Calculated properties

Calculations on NbMo3Co3 (P-6m2) with PBEsol yield a cell volume per atom of 13.2 Å3/atom.